Calculated properties

When Mo1 N18 Ta35 (112) (Cm) is calculated with r²SCAN, the E_surf is 3.1 J/m².

We ran r2SCAN+rVV10 on Ba2 La2 Zn13 (R-3m) and found that its shear modulus μ is 25 GPa and its Young's modulus is 65 GPa.

We ran r²SCAN on Ir2 Rh1 (Immm) (no spin) and found that its calculated density is 19.24 g/cm3, its cohesive energy (E_coh) is 6.59 eV atom⁻¹ and its DOS at the Fermi level is 0.917 per eV per atom.

When N15 V14 (P-6m2) is calculated with r²SCAN, the bulk elastic modulus is 349 GPa.